With DFT-PBEsol, we obtain for MgAuIn in F-43m an elastic modulus C44 of 22.28 GPa, a VRH Poisson's ratio of 0.366, a longitudinal wave speed cL in a polycrystal of 3.481 km/s, a vt (polycrystal) of 1.598 km/s and a Debye temperature ΘD from the average sound velocity of 191.0 K.